| crystal | symmetry | system | theory | remark | ionization potential [eV] |
|---|---|---|---|---|---|
| (001) KAs surface | P212121, No. 19 | film thickness 17.3 Å | WC | - | 1.53 |
| (010) PbGe2F6 surface | C2/m, No. 12 | film thickness 13.9 Å | r²SCAN+rVV10 | - | 6.01 |
| orthorhombic LaYO3 | Pnma | (100) surface, 6.0 Å film | DFT (r2SCAN) | - | 5.37 |
| (100) Cs2MgCl4 surface | I4/mmm, No. 139 | film thickness 10.1 Å | DFT (r2SCAN) | - | 5.88 |
| (100) Ag2CuInSe4 surface | I-42m, No. 121 | film thickness 3.6 Å | r²SCAN+SOC | - | 5.97 |
| RbCuO2 | Cmcm | (100) surface, 7.3 Å film | hybrid DFT (HSE06) | - | 4.84 |
| (101) PtSe surface | P42/m, No. 84 | film thickness 9.6 Å | DFT (PBEsol) | - | 5.33 |
| (010) K2BeO2 surface | P21/c, No. 14 | film thickness 5.7 Å | HLE16 | - | 3.38 |
| (110) MgScGa surface | F-43m, No. 216 | film thickness 9.0 Å | DFT (r2SCAN) | - | 4.00 |
| (11-20) SrGa2Si2 surface | P-3m1, No. 164 | film thickness 4.2 Å | DFT (r2SCAN) | - | 3.98 |
| ZnS2C2O6F6 | R-3, No. 148 | nanosheet, number of layers: 1 | HSE06+D3 | - | 9.16 |
| SbAlTe3 | P-1 | (001) surface, 21.5 Å film | DFT-LDA | - | 4.05 |
| (100) MgHgS2 surface | Pna21, No. 33 | film thickness 14.2 Å | TASK | - | 6.27 |
| CoSBr | C2/m | sheet, 2 layers | DFT-LDA | - | 5.63 |
| BaGaSbF | P4/nmm | (100) surface, 9.6 Å film | DFT (PBEsol) | - | 3.51 |
| (11-20) Cd4HgSTe4 surface | R3m, No. 160 | film thickness 6.8 Å | DFT-LDA | - | 5.45 |
| (100) SrB2C2 surface | I4/mcm, No. 140 | film thickness 10.8 Å | DFT (PBEsol) | - | 4.66 |
| (010) Cs2WO2F4 surface | C2/m, No. 12 | film thickness 6.1 Å | hybrid DFT (HSE06) | - | 6.45 |
| (010) RbNbS3 surface | Cmc21, No. 36 | film thickness 12.1 Å | DFT (r2SCAN) | - | 4.72 |
| CaSb2O4 | C2/m, No. 12 | nanosheet, number of layers: 1 | EV93 | - | 4.65 |
| CdHg4S2Se3 | I-4m2 | (100) surface, 4.3 Å film | DFT-LDA | - | 5.67 |
| LiSnBr3 | - | Va_Sn⁰ defect in a sheet, 20-atom simulation cell | DFT-LDA | doubtful | 6.22 |
| (100) RbK2NbO4 surface | I-42m, No. 121 | film thickness 5.9 Å | DFT (r2SCAN) | - | 4.66 |
| (11-20) lead metastannate surface | R-3, No. 148 | film thickness 8.2 Å | DFT-LDA | - | 6.44 |